Calculated properties

## WMoS$_{3}$Te in Pmn2$_{1}$, No. 31
LDA results
remark: doubtful: it includes the strain energy of another functional's geometry
formation energy from the elements: -0.8 eV/atom

## HfTiN$_{2}$ in Pmmn, No. 59
r2SCAN+SOC results
D(E) averaged from about 0.4 eV below to about 0.4 eV above E$_{F}$: 0.323 states/eV per atom

## Ge5SSeTe3 in Cm
SevenNet-l3i5 (machine-learned potential) results
cell volume per atom: 26 Å³/atom

## ZrSnS4 in P2/m, sheet, 1 layer
HSE06 results
IP: 7.2 eV

## In$_{3}$PAs$_{2}$ in P3m1, No. 156, (11$\bar{2}$0) slab, 6.4 Å thick layer
PBEsol results
IP: 5.0 eV

## fluorite-type PtGa2 in Fm-3m, (110) surface, 10.5 Å film
PBEsol results
WF: 4.6 eV

## Be$_{2}$CdZnSe$_{4}$ in Cm, No. 8
PBEsol results
bulk modulus B: 67 GPa

## Hf3SnO8 in Immm, neutral Hf vacancy (site 2 of 2), 24-atom cell
r2SCAN results
remark: doubtful
cell spin magnetic moment: 2.092 Bohr magnetons

## ScGe$_{2}$SbSe$_{5}$ in P3m1, No. 156, sheet, 1L
rev-vdW-DF2 results
remark: doubtful
IP: 6.3 eV

## InGaS$_{3}$ in Cc, No. 9
PET-OMAD-S (machine-learned potential) results
cell volume per atom: 24 Å³/atom

## Fe$_{2}$P$_{2}$S$_{3}$Se$_{3}$ in Cm, No. 8, sheet, 1L
LDA results
WF: 5.2 eV

## AlGa in P4/mmm, No. 123
rVV10 results
D(E) averaged from about 0.4 eV below to about 0.4 eV above E$_{F}$: 0.377 states/eV per atom

## Y$_{3}$ScB$_{8}$ in P6/mmm, No. 191
MACE-MPA-0 (machine-learned potential) results
Voigt–Reuss–Hill shear modulus: 140.7 GPa
aggregate Young's modulus Y (VRH): 329.6 GPa
second-order elastic constant C$_{11}$: 390.2 GPa
second-order elastic constant C$_{12}$: 59.38 GPa
second-order elastic constant C$_{13}$: 75.39 GPa
second-order elastic constant C$_{33}$: 309.9 GPa

## Mo4SSeTe6 in Pm, No. 6, iron incorporated on the molybdenum sublattice (site 1 of 4), 1 out of 8
MACE-MPA-0 (machine-learned potential) results
remark: doubtful: it includes the strain energy of another functional's geometry
substitutional energy: 1.4 eV

## elemental tin (Sn) in I4/mmm, No. 139
GFN1-xTB (tight binding) results
second-order elastic constant C$_{44}$: 16.43 GPa

## Sn$_{2}$GeS$_{2}$Se$_{4}$, neutral tin-on-selenium antisite (SnSe) (site 3 of 4) in a sheet, relative to the pure elements, supercell of 27 atoms
PBEsol results
remark: doubtful
defect formation energy: 0.3 eV

## B4 magnesium monoxide, (10$\bar{1}$0) slab, 14.3 Å thick layer
LAK results
computed energy gap: 3.4 eV
measured: bulk MgO (rock salt, Fm-3m): band gap 7.7 eV

## strontianite (strontium carbonate), (001) slab, 4.2 Å thick layer
LAK results
remark: doubtful: it includes the strain energy of another functional's geometry
surface energy per unit area: 0.7 J/m²

## Sb$_{2}$Ge$_{2}$Se$_{5}$ in P$\bar{3}$m1, No. 164
rVV10 results
remark: doubtful: the gap is so narrow that the bands may be crossed or inverted
computed energy gap: 0.1 eV

## InGaSb$_{2}$ in R3m, No. 160
PBE+D3(BJ) results
remark: doubtful
D(E) averaged from about 0.4 eV below to about 0.4 eV above E$_{F}$: 0.053 states/eV per atom

## Si$_{2}$GeC in Pm, No. 6
PBE results
D(E) averaged from about 0.4 eV below to about 0.4 eV above E$_{F}$: 0.086 states/eV per atom
excess enthalpy over a mechanical mixture of Pm SiGe and Pm SiC: 40.92 meV/atom

## rocksalt strontium monoxide, barium on the strontium site (BaSr), substituted fraction x = 1/16
PBE0@PBE results
computed maximum gap around the Fermi energy: 5.465 eV
computed highest occupied to lowest unoccupied eigenvalue gap: 5.465 eV
measured: undoped SrO (NaCl type, Fm-3m): band gap 6.0 eV (approximate)

## Pt$_{3}$PdSi$_{2}$ in Amm2, No. 38, neutral palladium vacancy (VPd) (site 1 of 2), 36-atom simulation cell
r2SCAN results
D(E) averaged from about 0.4 eV below to about 0.4 eV above E$_{F}$: 0.182 states/eV per atom

## Ga3AlAs2Sb2 in P3m1, neutral Ga vacancy (next to 1 As and 3 Sb), 32-atom cell, from the pure elements
MACE-MPA-0 (machine-learned potential) results
defect formation energy: 1.6 eV